1. amorphous Si3N4, surface groups: 4.3 NH2/nm² + 4.3 NH/nm², RuO4 adsorbed on a full inhibitor layer of benzenethiol (bound by PhSH + NH2* → C6H5S* + NH3; 3.4 per nm²), less one molecule per cell,, A = 1.16 nm² per cell: transition-state theory on optB88-vdW//r²SCAN+rVV10 (remark: not checked against measurements; one patch of a glass that a learned potential made; the slab has a lower form; with estimated vibrations) Arrhenius activation energy of molecular desorption at 250 °C 0.48 eV, log10 of the rate coefficient for molecular desorption in s⁻¹ at 150 °C 9.7, log10 of the rate coefficient for molecular desorption in s⁻¹ at 250 °C 10.8, log10 of the rate coefficient for molecular desorption in s⁻¹ at 350 °C 11.5
2. single Cr atom on freestanding 1T-HfS2 monolayer with two S vacancies at nearest sites on opposite faces, at the saddle point for penetration through the sheet: r²SCAN+rVV10 (remark: the spin state depends on the k-mesh) Hirshfeld spin population of Cr, N↑ − N↓ 4.17 Bohr magnetons, net spin magnetization 4 Bohr magnetons
3. anatase TiO2 with 1 Y for Ti and 1 V for Ti in 8 formula units, lowest arrangement found, stress-free, space group Cm: DD-PBE0 on r²SCAN+rVV10 geometries (remark: not checked against measurements; functionals give different space groups) computed band gap 3.23 eV
4. atomic C adsorbed on Ir(111) precovered with 3.9 C per nm², 1.03 nm² cell: r²SCAN+rVV10//rev-vdW-DF2 (remark: the same calculation in rev-vdW-DF2 missed its lab check on clean surfaces; the search may have missed a lower arrangement of the layer) formation energy w.r.t. CH4(g) + H2(g) 2.27 eV, ΔE_ads relative to the clean surface (positive = weaker adsorption) 0.87 eV
5. amorphous In-Ga-Zn oxide (In:Ga:Zn = 4:2:3), H atom (neighbours Ga at 1.63 Å (which has 3 O), In at 2.00 Å (4 O); nearest O at 2.80 and 2.88 Å) at an O vacancy holding one H (charge +1; as H on metal; the missing O was bonded to 1 In, 1 Ga and 1 Zn; nearest metals Ga at 1.8 Å, In at 2.1 Å, Zn at 2.4 Å, In at 3.2 Å and Zn at 3.3 Å): LAK on r²SCAN geometries (remark: such values missed their lab check, which had only other elements; a learned potential made the glass) NQCC C_Q for ²H 0.081 MHz, asymmetry η_Q of the quadrupole coupling tensor 0.18
6. wurtzite Al0.67Sc0.33N co-doped with Mg (8.33% of cation sites) and Si (8.33% of cation sites), zero stress, one Al24Sc16Si4Mg4N48 special quasirandom structure (SQS): r2SCAN meta-GGA (remark: the same calculation in r2SCAN+rVV10 missed its lab check) high-frequency relative permittivity ε_∞ perpendicular to c 4.97, ε∞ (E ∥ c) 5.22
7. BaMgGe [P4/nmm], r2SCAN structure: DFT (PBEsol) ρλ along the a axis at constant λ 96.8 ×10⁻¹⁶ Ω m², product of bulk resistivity and electron mean free path for current along c, with constant mean free path 220 ×10⁻¹⁶ Ω m², constant-mean-free-path ρλ (harmonic mean over the three principal axes) 119 ×10⁻¹⁶ Ω m²
8. NiCl2(10-14), reaction Ni(hfac)* + Cl* + Hhfac(g) → Ni(hfac)2* + HCl(g) at a top Ni atom (originally bonded to 5 Cl), surface area of 1.44 nm² per cell: ωB97M-V//r²SCAN+rVV10 (remark: not checked against measurements; crowded by its periodic images) reaction energy of the ligand's uptake 0.02 eV
9. isolated Cu adatom at an Ru-alloyed B-type step edge on Cu(111) (Ru in alternate edge sites): transition-state theory on PBEsol (remark: the same calculation in r2SCAN+rVV10 missed its lab check on barriers; the added element's arrangement is assumed; the prefactor is assumed, and may be tenfold off; only a scale, as the barrier is under 3 kT) rate constant k(100 °C) per path for descent of the step by the exchange mechanism 1.4e+11 s⁻¹, rate constant k(250 °C) per path for descent of the step by the exchange mechanism 2.9e+11 s⁻¹, rate constant k(400 °C) per path for descent of the step by the exchange mechanism 4.4e+11 s⁻¹
10. Mn(MeCp)(CO)3 adsorbed on hydroxylated α-Al2O3(0001), with 15.3 bridging OH per nm², molecularly adsorbed at 0.73 per nm²: r²SCAN+rVV10 deformation energy of the surface 0.05 eV, deformation energy of the adsorbate 0.02 eV, ΔE_int of the deformed adsorbate and slab -0.92 eV, nonlocal dispersion component of E_ads -0.45 eV
11. Cl + As system (two neutral atoms in free space), lowest-energy state found, with respect to the isolated atoms: scalar-relativistic MP2 (remark: not checked against measurements) V(r = 1.5 Å) 7.390 eV, V(r = 1.6 Å) 3.057 eV, V(r = 1.8 Å) -1.328 eV, V(r = 2 Å) -2.774 eV
12. amorphous InGaZnO_x (In/Ga/Zn molar ratio 5/1/3), In atom (bonded to 5 O; 3.59 Å from the defect) at an O vacancy holding one H (charge -1; as H on metal; the missing O was bonded to 3 In and 1 Zn; nearest metals In at 1.9 Å, Zn at 2.3 Å, In at 2.3 Å, In at 2.5 Å and In at 3.7 Å): r2SCAN meta-GGA (remark: not checked against measurements; a learned potential made the glass; it may ionize in a larger cell; metals trap two of the electrons, and in HSE06 such forms are almost never as stable as charge +1; without the cell's charged background, about 0.2 eV higher per unit of positive charge; with the core hole its sign may differ) initial-state In 1s binding energy relative to the average for indium in the defect-free film -0.34 eV, initial-state ΔBE(In 1s) vs. the same atom without the defect -0.02 eV
13. bare Ru(0001) as against amorphous SiO2 with 4.1 × 10¹⁴ OH/cm², initial uptake of tricarbonyl(trimethylenemethane)ruthenium after the inhibitor trimethoxy(propyl)silane (100 Pa; a layer with a one-molecule gap in each cell wherever it stays), under 10 Pa of precursor: transition-state theory on rev-vdW-DF2//r²SCAN+rVV10 (no better than guessing on published processes) (remark: this method missed its lab check on sticking probabilities; first steps on ideal surfaces, not a film's selectivity; one patch of a glass that a learned potential made; the limits are for a further step that takes 1 s or no time; the reference surface relaxed to a lower form; the slab has a lower form; this approach missed its lab check on selectivity; uptake on Ru(0001) may be too high) lower limit of log10 of the uptake-rate ratio Ru(0001)/SiO2 at 250 °C 7.9, lower limit of log10 of the uptake-rate ratio Ru(0001)/SiO2 at 350 °C 7.5, upper limit of log10(R_Ru(0001)/R_SiO2) for uptake at 250 °C 10.3, upper limit of log10(R_Ru(0001)/R_SiO2) for uptake at 350 °C 11.6
14. bare RuAl(110), Cl atom (in Cl2Sn; bonded to Sn, and to Ru of the surface) of reacted SnCl4 (split into Cl2Sn (on Ru) and 2 × Cl (on Al and Ru)), coverage 1.00 per nm²: RPBE ΔSCF on r²SCAN+rVV10 geometries (remark: its lab check passed, but had no case like this; other products may be lower) Cl 2p3/2 BE (vs. E_F, one-point calibration to experiment) 198.38 eV
15. amorphous InGaZnO4 of low density (4.75 g/cm³), Zn atom (bonded to 3 O and 1 H; to 4 O without the defect; 1.76 Å from the defect) at an O vacancy holding two H (charge 0; as two H on metals; the missing O was bonded to 1 In, 1 Ga and 1 Zn; nearest metals Ga at 2.0 Å, Zn at 2.2 Å, In at 2.2 Å, Ga at 3.0 Å and Zn at 3.7 Å): LAK on r²SCAN geometries (remark: such values missed their lab check; a learned potential made the glass; the sign means little, as η is near 1) ⁶⁷Zn quadrupolar coupling constant C_Q 19.1 MHz
16. reaction IrI3(g) + e⁻ → IrI2⁻(g) + I(g): PBE0-D3(BJ)//ωB97X-D3(BJ) (remark: not checked against measurements; includes a large, rough spin-orbit shift; a ground state's spin is unsure) thermochemical threshold at 0 K -1.69 eV
17. gaseous WCl3Br, name: bromotrichlorotungsten: ωB97M-V//ωB97X-D3(BJ) (remark: not checked against measurements) IE_v 8.41 eV, adiabatic ionisation energy 8.18 eV, vertical first electron affinity 1.72 eV, electron affinity (adiabatic) 2.34 eV, anion vertical electron detachment energy (VEDE) 2.95 eV
18. gas-phase reaction W(OH)6 → W(OH)5 + OH: a collision-limit estimate on ωB97M-V//PBE0-D3(BJ) (remark: not checked against measurements) log10 k_∞ (s⁻¹), upper bound, 200 °C -15.3, log10 k_∞ (s⁻¹), upper bound, 300 °C -9.4, log10 k_∞ (s⁻¹), upper bound, 400 °C -5.3
19. gas-phase electron-impact dissociative ionization e + CoCl2(OH) → CoCl(OH)⁺ + Cl + 2e: PBE0-D3(BJ)//ωB97X-D3(BJ) (remark: not checked against measurements) thermochemical threshold at 0 K 11.94 eV
20. ZrB2 [#191], V_B–H complex, H at a site neighboring 1 B: r2SCAN meta-GGA nearest H–B separation 1.26 Å, H offset from the closest perfect-lattice B position (a vacancy) 0.70 Å
21. wurtzite AlN co-doped with Ca (16.7% of cation sites) and Hf (16.7% of cation sites), (0001) film, 0% biaxial strain, one Al32Ca8Hf8N48 SQS: r2SCAN meta-GGA (remark: not checked against measurements) basal-plane static dielectric constant at fixed strain 9.68, clamped static relative permittivity along the c axis 12.86
22. Si4O5N2 on Si(001), Si atom (bonded to 1 O at 1.61 Å, 1 N at 2.02 Å and 2 Si at 2.39 to 2.54 Å; 3.9 Å from the defect's centre; 0.5 Å into the amorphous Si4O5N2 from the interface) at a Si vacancy (charge 0; 1.8 Å into the Si from the interface) in a stack: PBEsol ΔSCF on HSE06 geometries (remark: atoms' shifts narrowly missed their lab check; one small model of the interface; atoms move off their sites; the frozen core made Si's shifts 12% too large in test molecules; includes this model's interface dipole) Si 2p binding energy minus its mean over interior atoms of the silicon without the defect 2.23 eV, Si 2p binding energy shift due to initial-state effects, relative to the line averaged over the silicon interior before the defect is introduced 1.78 eV, final-state contribution to the Si 2p core-level shift relative to the mean line inside defect-free Si 0.45 eV
23. gas-phase electron-impact dissociative ionization e + NHBr → NBr⁺ + H + 2e: CCSD(T)//ωB97X-D3(BJ) (remark: not checked against measurements) thermochemical threshold at 0 K 13.75 eV
24. clean Si(001)-2×1, calculated in a cell of four dimers, reaction SiHCl3(g) → SiHCl2* + Cl* (dissociative adsorption; the two halves go to the two atoms of one dimer) at whichever two nearby dimer atoms give the lowest path (bare Si and bare Si), A = 1.18 nm² per surface cell: transition-state theory on r²SCAN+rVV10 (remark: this method missed its lab check on barriers) log10(rate/s⁻¹) per free site from the gas at 1 Torr, 400 °C 2.4, log10(rate/s⁻¹) per free site from the gas at 1 Torr, 600 °C 2.2, log10(rate/s⁻¹) per free site from the gas at 1 Torr, 800 °C 2.0, log10(rate/s⁻¹) per free site from the gas at 1 Torr, 1000 °C 2.0, base-10 logarithm of the rate constant (s⁻¹) at 400 °C, with the adsorbed state as the initial state 10.8, base-10 logarithm of the rate constant (s⁻¹) at 600 °C, with the adsorbed state as the initial state 11.0
25. Nb5Te4 [#87], relaxed using the r2SCAN functional: r²SCAN + spin-orbit coupling Fermi velocity averaged over the Fermi surface 3.64 ×10⁵ m/s
26. gaseous MoCpCl(CO)2, name: dicarbonylchloro(cyclopentadienyl)molybdenum: ωB97X-D3(BJ) (remark: a ground state's spin is unsure) angle subtended at Mo by Cl and the cyclopentadienyl ring centre 126 °
27. gaseous triethylaluminium (AlEt3), Al atom (bonded to 3 C), free gas-phase molecule: PBEsol ΔSCF on r²SCAN+rVV10 geometries (remark: its lab check passed, but lacked some of these elements) ΔBE(Al 2p3/2) vs. gas-phase AlCl3 (reference Al bonded to 3 Cl) -3.53 eV
28. Ga(CH3)3 + SiH2Cl2 → Ga(SiHCl2)(CH3)2 + CH4 silylation transition state in the gas phase, singlet pathway: ωB97X-D3(BJ) interatomic distance R(Ga-C) of the cleaving bond 2.16 Å, Mayer bond index of the breaking Ga···C bond 0.62, interatomic distance R(H-Si) of the cleaving bond 1.83 Å, Mayer bond index of the breaking H···Si bond 0.39, incipient Ga–Si bond distance 2.63 Å, MBO(Ga···Si) for the bond being formed 0.38
29. gas-phase dissociation Ta(NtBu)(OH) → Ta(NtBu) + OH: B2GP-PLYP-D3(BJ)//ωB97X-D3(BJ) (remark: not checked against measurements) 0 K bond dissociation energy 5.07 eV
30. O-precovered Mo(110) (θ = 0.5 ML, threefold hollows, 2×1 structure), reaction Ru(dmbd)(CO)3 → C9H9O3Ru* + H* (by C-H scission, on the surface's metal atoms; Ru(dmbd)(CO)3 = tricarbonyl(2,3-dimethylbutadiene)ruthenium), A = 1.12 nm² per cell: r²SCAN+rVV10 (remark: not checked against measurements) ΔE_r for forming the adsorbed products from the non-interacting reactants -0.96 eV
31. gas-phase dissociative electron attachment e⁻ + Si(nPr)(OMe) → Si(OMe) + nPr⁻: B2GP-PLYP-D3(BJ)//ωB97X-D3(BJ) (remark: not checked against measurements) thermochemical threshold at 0 K 3.03 eV
32. amorphous SiO2 with 4.1 OH per nm², reaction Mo(CO)6 → Mo(CO)5* + CO at a full inhibitor layer of bis(dimethylamino)dimethylsilane (bound by SiMe2(NMe2)2 + H* → SiC4H12N* + C2H7N; 2.1 per nm²), 1.45 nm² cell, gas at 10 Pa: transition-state theory on optB88-vdW//r²SCAN+rVV10 (remark: not checked against measurements; one patch of a glass that a learned potential made; the slab has a lower form; with estimated vibrations) log10 of net reaction events per site per second at 150 °C, disregarding competing reactions -10.7, log10 of net reaction events per site per second at 250 °C, disregarding competing reactions -8.6, log10 of net reaction events per site per second at 350 °C, disregarding competing reactions -7.2